Simulation summary

Task: estimate the optB88-vdW//rev-vdW-DF2 result for Pt(111) with adsorbed cyclo-C(CH2)CCHCHCH (remark: the same calculation in rev-vdW-DF2 missed its lab check).
Answer: energy of formation from CH4(g) and H2(g) 5.94 eV

Q: What does transition-state theory on r2SCAN+rVV10 give for the reaction O-H* + Ru(PhEt)(Et-chd) → O-Ru(PhEt)(Et-chd·H)* (Ru(PhEt)(Et-chd) = (1-ethyl-1,4-cyclohexadiene)(ethylbenzene)ruthenium) at a full inhibitor layer of acetic acid (bound by AcOH + OH* → C2H3O2* + H2O; 0.7 per nm²) on amorphous SiO2 with a methylated surface, used as a model of SiOCH, having 2.8 Si-CH3 and 1.4 OH per square nanometer (1.45 nm² surface unit cell, gas-phase pressure of 10 Pa) (remark: not checked against measurements; crowded by its periodic images; one patch of a glass that a learned potential made; the slab may have a lower form; with estimated vibrations)?
A: The activation energy for reaction out of the adsorbed state from the Arrhenius equation at 250 °C is 1.88 eV, the log10 A (s⁻¹), reaction from the adsorbed state, 250 °C is 12.6, the log10 of the first-order rate constant for reaction of the adsorbed species, in s⁻¹, at 250 °C is -5.5 and the log10 of the forward turnover frequency in s⁻¹ at 250 °C, neglecting the reverse reaction is -14.0.

Q: What does PBE0-D3(BJ)//ωB97X-D3(BJ) give for gaseous IrH(CO)3 (name: tricarbonylhydridoiridium) (remark: not checked against measurements)?
A: The IP_vert is 8.67 eV, the AIE is 8.60 eV, the EA_v is 1.30 eV, the adiabatic electron affinity E_ea is 1.51 eV and the VDE of the anion is 1.57 eV.

Q: What does HISS give for Rh on the Si site in beta-Si3N4 (total spin moment of 1 μB in the -4 charge state and 0 μB in the -5 charge state) (remark: an unsure charge correction; such barriers missed their lab check, and real ones can be far lower)?
A: The classical e⁻ capture barrier (CCD curve crossing, q_initial = -4) is 0.18 eV and the Marcus activation energy for electron capture by the defect in charge state -4 is 0.16 eV.

Q: What does ωB97X-D3(BJ) give for gaseous AlH3(NCMe)⁺ (doublet, cation of: (acetonitrile)trihydridoaluminium)?
A: The shortest center-to-ligand Al-H distance is 1.548 Å, the longest center-to-ligand Al–H distance is 1.667 Å, the Al–N distance is 1.915 Å, the smallest ∠(H–Al–H) is 54 deg, the largest H–Al–H bond angle is 132 deg and the smallest H–Al–N valence angle is 105 deg.

Q: What does rev-vdW-DF2 give for SiH2OC(CH3)(CHC(CH3)(O))(ads) → SiHOC(CH3)(CHC(CH3)(O))(ads) + H(ads) on Mo(110) (remark: not checked against measurements)?
A: The energy change of the surface reaction, each species adsorbed on its own is -0.22 eV.

Task: estimate the transition-state theory on RPBE//r2SCAN+rVV10 result for the etch step SOCl2(g) → Cl (on 3 Mo) + SOCl (near the surface, with no covalent bond to it) (SOCl2 breaking its S-Cl bond) on monolayer MoS2, with one top S in 16 missing (simulation cell of 1.40 nm²) (remark: not checked against measurements; the path was followed in a higher electronic state).
Answer: log10 of the reaction rate per free site in s⁻¹ from the gas phase at 1 Torr and 25 °C -10.8, log10 of the reaction rate per free site in s⁻¹ from the gas phase at 1 Torr and 250 °C -5.7 and log10 of the reaction rate per free site in s⁻¹ from the gas phase at 1 Torr and 600 °C -2.7

Task: estimate the DD-PBE0 on r2SCAN geometries result for thallium interstitial in amorphous SiO2 (charge state +1, averaged over cells) (remark: the same calculation in r2SCAN missed its lab check; a learned potential made the glass).
Answer: migration energy barrier to a distance of 10 Å, referenced to the lowest site 0.89 eV

Task: estimate the RPBE//rev-vdW-DF2 result for the reaction CH3CH2CH2CH3* → CH3CH2CH2CH2* + H* on Al-terminated RuAl(100) (remark: the reactant is unbound in this method, so this means little).
Answer: activation barrier relative to the adsorbed reactant 1.74 eV

Task: estimate the r2SCAN+rVV10 result for C2H4 adsorbed on TiN(111), with a full layer of O in the places of the next N, and H on one O in three (coverage 1.08 per nm², intact) (remark: not checked against measurements; an idealized termination).
Answer: adsorption energy, defined as E(adsorbate/surface) − E(surface) − E(free adsorbate) -0.39 eV

Task: estimate the r2SCAN+rVV10//rev-vdW-DF2 result for the reaction cyclo[CH2CHCHCHCHCH]* → C6H6* + H* on Co(0001) (remark: the same calculation in rev-vdW-DF2 missed its lab check).
Answer: activation barrier relative to the adsorbed reactant 0.49 eV

Q: What does transition-state theory on rev-vdW-DF2//r2SCAN+rVV10 give for the reaction H* + H* → H2(g) (recombinative desorption) at neighbouring atoms of two dimers in one row (Si-H and Si-H) on H-covered Si(001)-2×1, strained by +3.0% in its plane (2.51 nm² cell) (remark: r2SCAN+rVV10 missed its lab check on barriers)?
A: The log10 of the rate coefficient for crossing the barrier, in s⁻¹, at 400 °C is -1.4, the log10 of the rate coefficient for crossing the barrier, in s⁻¹, at 600 °C is 2.1, the log10 of the rate coefficient for crossing the barrier, in s⁻¹, at 800 °C is 4.3 and the log10 of the rate coefficient for crossing the barrier, in s⁻¹, at 1000 °C is 5.9.

Task: estimate the r2SCAN on r2SCAN+rVV10 geometries result for intact adsorbed AlMe2Cl on adsorbate-free Ir (111) facet (surface coverage 0.98 nm⁻²) (remark: partly dissociated, with a bond stretched by over 18%).
Answer: work function after adsorption 5.08 eV

Q: What does binary-encounter-Bethe (BEB) theory on Hartree-Fock orbitals with an ωB97M-V threshold give for gaseous Re(OH)2 (name: dihydroxorhenium) (remark: not checked against measurements; its ionization threshold is unsure; Hartree-Fock's electronic state may differ from DFT's; a ground state's spin is unsure)?
A: The total ionization cross section at an incident electron energy of 10 eV is 0.189 Å², the total ionization cross section at an incident electron energy of 12 eV is 0.588 Å², the total ionization cross section at an incident electron energy of 15 eV is 1.46 Å², the total ionization cross section at an incident electron energy of 20 eV is 3.22 Å², the total ionization cross section at an incident electron energy of 30 eV is 5.79 Å² and the total ionization cross section at an incident electron energy of 50 eV is 7.92 Å².

Task: estimate the r2SCAN+rVV10 result for a free-standing (110) film of 8 cation layers cut from tetragonal (P42/nmc) HfO2 (indexed on a 3.6 × 3.6 × 5.2 Å cell, bare) (remark: not checked against measurements; it may have no barrier to the lower form; only metastable; the k-mesh can miss a band edge).
Answer: two-surface average ionization energy (IE) 7.54 eV, depth of the conduction band minimum below the vacuum level, averaged over both faces 3.40 eV and calculated energy gap (counting any surface states) 4.14 eV

Task: estimate the r2SCAN on r2SCAN+rVV10 geometries result for a surface Pd atom (bonded to 9 Pd, and to Mo of the adsorbate; level with the adsorbate-free surface's top heavy atom) beside the adsorbed product of the step MoO2Cl2 → MoO2Cl* + Cl* on adsorbate-free Pd (111) facet (surface coverage 0.95 nm⁻²) (remark: the product may have lower forms).
Answer: Bader atomic charge q(Pd) in the electronic ground state -0.20 e and q_Bader(Pd) with the core hole (hole charge included) -0.02 e

Q: What does HSE06 at r2SCAN's lattice give for a complex of Ca on the Al site and a H interstitial defect in α-Al2O3 (defect charge 0, C1 point symmetry)?
A: The H–O bond length at the defect is 0.978 Å and the d(H···O) from the defect H to the closest acceptor it faces is 1.813 Å.

Q: What does r2SCAN with HSE06 band edges give for As on the Al site in ordered Sc0.125Al0.875N [Cm] (ordered-alloy cell, site 2a, N coordination number 4, mean interatomic distance to these N atoms 1.91 Å) (remark: a further charge may be stable)?
A: The most positive thermodynamically stable charge state is 2 e.

Q: What does PBE0-D3(BJ)//ωB97X-D3(BJ) give for O atom elimination from CrOF3 upon gas-phase electron capture to leave the CrF3⁻ anion (remark: not checked against measurements)?
A: The thermochemical reaction threshold ΔE(0 K) is 1.22 eV.

Task: estimate the ωB97M-V//ωB97X-D3(BJ) result for gaseous Zn(dmae)2 (name: bis(2-dimethylaminoethoxo)zinc) (remark: the ion is at best metastable).
Answer: proportion of Zn 4s character in the extra electron's orbital in the optimised anion structure 45 %, proportion of O 2p character in the extra electron's orbital in the optimised anion structure 7 %, proportion of N 2p character in the extra electron's orbital in the optimised anion structure 5 %, fraction of the relaxed anion's excess-electron orbital outside the occupied free-atom shells 33 % and r_rms (added-electron orbital, anion at its optimized geometry) 2.3 Å

Q: What does r2SCAN+rVV10 give for an F atom (bonded to Al of the surface; one of 2 alike) of reacted WF6 (split into F4W (on Al and N) and 2 × F (on Al)) on pristine AlN (10-10) facet (surface coverage 1.08 nm⁻²) (remark: other products may be lower)?
A: The adsorbate–surface F–Al bond length is 1.66 Å and the vertical distance above the highest heavy atom of the adsorbate-free surface is 1.7 Å.

Task: estimate the scalar-relativistic r2SCAN result for a single gas-phase pair of neutral Rb and La atoms (Φ = V/V_C, with V_C the bare-nucleus Coulomb repulsion, lowest electronic state found) (remark: not checked against measurements).
Answer: screening function at an interatomic distance of 0.35 Å 0.0934, screening function at an interatomic distance of 0.4 Å 0.0729, screening function at an interatomic distance of 0.45 Å 0.0584, screening function at an interatomic distance of 0.5 Å 0.0480, screening function at an interatomic distance of 0.6 Å 0.0334 and screening function at an interatomic distance of 0.7 Å 0.0229

Q: What does r2SCAN give for an O atom (bonded to 2 In and 1 Zn; 3.31 Å from the defect) at an O vacancy (charge 0; the missing O was bonded to 1 Ga and 2 Zn; nearest metals Ga at 1.4 Å, Zn at 1.6 Å, Zn at 2.4 Å, Zn at 3.2 Å and In at 3.5 Å) in amorphous InGaZnO4 of low density (5.24 g/cm³) (remark: such values missed their lab check; a learned potential made the glass)?
A: The ¹⁷O C_Q is 5.58 MHz and the EFG asymmetry parameter η is 0.56.

Q: What does ωB97M-V//ωB97X-D3(BJ) give for the gas-phase dissociation CoCp(CNMe)⁻ → CoCp⁻ + CNMe (CNMe: methyl isocyanide) (remark: not checked against measurements; spin-contaminated; a structure keeps a stray imaginary mode)?
A: The D(0 K) is 1.64 eV.

Q: What does HSE06 + Boltzmann transport with a constant mean free path give for Sc9Ni5Ge8 [Immm] (r²SCAN geometry, a < b < c setting) (remark: not checked against measurements)?
A: The transverse Lorentz-force magnetoresistance Δρ/ρ (mean over three axes, B × MFP = 100 T nm) is 2.9 %, the transverse Lorentz-force magnetoresistance Δρ/ρ (mean over three axes, B × MFP = 1000 T nm) is 75 %, the longitudinal Lorentz-force magnetoresistance Δρ/ρ_0 (three-axis mean, B × mean free path = 100 T nm) is 1.2 % and the longitudinal Lorentz-force magnetoresistance Δρ/ρ_0 (three-axis mean, B × mean free path = 1000 T nm) is 24 %.

Q: What does harmonic transition-state theory on optB88-vdW//rev-vdW-DF2 give for the reaction CCHCHC* → 2 CHC* on Ru(10-11) (remark: the same calculation in rev-vdW-DF2 missed its lab check on barriers)?
A: The log10 of the rate constant of the forward reaction in s⁻¹ at 200 °C is -1.4, the log10 of the rate constant of the forward reaction in s⁻¹ at 300 °C is 1.3, the log10 of the rate constant of the forward reaction in s⁻¹ at 400 °C is 3.1 and the log10 of the reverse rate constant in s⁻¹ at 300 °C, per site at unit coverages is 2.0.

Q: What does DD-RSH-CAM + a hydrogenic model with r2SCAN's band mass give for a substitutional As impurity in trigonal Te (remark: an unsure finite-size correction; spin-orbit coupling matters here, and is left out; this method missed its lab check)?
A: The transition level ε(0/−) measured from the VBM is 0.00 eV and the transition level ε(0/−) measured down from the CBM is 0.44 eV.

Q: What does r2SCAN give for interstitial H in amorphous Ga2O3 (charge +1, as a hydroxyl whose O is bonded to Ga at 1.91 Å, Ga at 2.05 Å, Ga at 2.30 Å, with the next O 1.94 Å from H) (remark: a learned potential made the glass; this method's wavenumbers just missed their lab check)?
A: The harmonic ν(O-H) is 3543 1/cm, the O–H bond length is 0.976 Å and the QTAIM charge of H is 0.60 e.

Task: estimate the LAK on r2SCAN geometries result for an In atom (bonded to 5 O; 2.43 Å from the defect) at interstitial H (charge -1; as a hydroxyl; nearest metals Zn at 2.4 Å, In at 2.4 Å, In at 2.8 Å, Zn at 3.0 Å and In at 3.0 Å) in amorphous In-Zn mixed oxide with a molar In-to-Zn ratio of 1:2 (remark: such values missed their lab check, which had only other elements; a learned potential made the glass; it may ionize in a larger cell; metals trap two of the electrons, and in HSE06 such forms are almost never as stable as charge +1).
Answer: ¹¹⁵In nuclear quadrupole coupling constant (C_Q) 230 MHz

Q: What does r2SCAN ΔSCF on HSE06 geometries give for an O atom (bonded to 3 Al at 1.77 to 2.01 Å; 4.5 Å from the defect's centre; 5.1 Å into the amorphous Al2O3 from the interface at the N face (000-1) of Al0.25Ga0.75N) at an O vacancy (charge +2; 3.2 Å into the amorphous Al2O3 from the interface at the N face (000-1) of Al0.25Ga0.75N) in a stack of Al2O3 on (0001) Al0.25Ga0.75N (remark: atoms' shifts narrowly missed their lab check; one small model of the interface; the glass has partly ordered; includes a wider rearrangement of the stack; atoms move off their sites)?
A: The O 1s CLS vs. the same atom with the defect absent is 0.00 eV.

Task: estimate the CCSD(T)//ωB97X-D3(BJ) result for the gas-phase dissociation TeMe(NCO) → TeMe + NCO (remark: not checked against measurements).
Answer: ΔE_diss(0 K) 2.58 eV

Q: What does r2SCAN+rVV10//PBE0-D3(BJ) give for the gas-phase reaction N2O → N2 + O (remark: not checked against measurements)?
A: The reaction enthalpy at 298 K is 222.8 kJ mol⁻¹.